DFT results

Cl at the (21-31) twin boundary in hcp Ru, one solute atom per 0.93 nm² by DFT (PBEsol) (remark: the same calculation in r2SCAN missed its lab check) → minimum segregation energy over all sites, relative to a substitutional site in bulk Ru (negative if bound) -2.29 eV